When gaseous Fe(PF3)5 is calculated with PBE0-D3(BJ), the smallest Fe-P interatomic distance, central atom to ligand is 2.064 Å, the max. Fe-P bond length (central atom to ligand) is 2.086 Å, the intrinsic atomic orbital charge on the central Fe is -0.21 e and the QTAIM charge on the central Fe is -0.02 e.